{"formula": "CdI2-type SnSe2", "xc": "GW (G0W0@r²SCAN)", "computed band gap E_g [eV]": 1.5, "experimental value": "band gap 1.0 eV (n-type)"}
{"formula": "BaCu(CO3)2", "sg": "P-1", "xc": "r²SCAN+U", "O 2p orbital occupancy per atom": 4.9, "occupied O 2p band center relative to the valence band maximum [eV]": -3.27}
{"formula": "VTa4B6", "sg": "Cmmm", "xc": "r2SCAN meta-GGA", "computed band gap including spin-orbit coupling [eV]": 0.00}
{"formula": "In2AgS4", "sg": "Fd-3m", "xc": "r2SCAN meta-GGA", "remark": "metallic, and in good metals electrons carry most of the heat", "B/G ratio": 6.97, "P-wave velocity V_P [km/s]": 4.15, "sound velocity v_T (shear mode) [km/s]": 1.44, "v_m [km/s]": 1.64, "θ_D [K]": 172, "theoretical minimum κ_L [W m-1 K-1]": 0.49}